Simulation summary

Q: What does DFT (PBEsol) give for Al2F3 (space group C2/m)?
A: The E_form is -2.4 eV per atom.

Task: estimate the r²SCAN+D3(BJ) result for CaAl2P2 (space group P63/mmc).
Answer: E_form -0.9 eV per atom